DFT results

With B3LYP-D4/C-PCM, we obtain for the fourth intermediate in the aqueous cleavage of the Si-O bond of SiF3-OAl(OH)3⁻ (a cluster model of a silicate of Al) by H3PO4 (3 further explicit waters, etchant at 1 mol/L, associative path; at this point: adduct) a length of the Si–O bond to the leaving group of 1.864 angstrom. With B3LYP-D4/C-PCM, we obtain for the first transition state in the aqueous cleavage of the Si-O bond of Si(OH)3-OPO(OH)2 (a cluster model of phosphosilicate glass) by HF2⁻ with NH4⁺ (3 further explicit waters, etchant at 1 mol/L, its parts already together, associative path; at this point: Si-F forms and 2 H transfers) a length of the Si–O bond to the leaving group of 1.654 angstrom, an absolute value of the imaginary frequency of 187 cm-1, a length of the forming Si–F bond of 2.214 angstrom and a bond angle between the attacking and departing groups of 84 degrees. Calculations on the intermediate in the aqueous cleavage of the Si-O bond of Si(CH3)(OH)2-OSi(OH)3 (a cluster model of a low-k organosilicate) by water (helped by NH3) (3 further explicit waters, etchant at 1 mol/L, associative path; at this point: adduct) with B3LYP-D4/C-PCM yield a length of the Si–O bond to the leaving group of 1.680 angstrom. Calculations on the first intermediate in the aqueous cleavage of the Si-O bond of Si(NH2)2(OH)-OSiH3 (a cluster model of silicon oxynitride) by HF with HCl (3 further explicit waters, etchant at 1 mol/L, its parts already together, associative path; at this point: adduct) with B3LYP-D4/C-PCM yield a length of the Si–O bond to the leaving group of 1.658 angstrom, a new Si–F bond length of 1.711 angstrom and a ∠(new ligand–central atom–leaving group) of 93 degrees.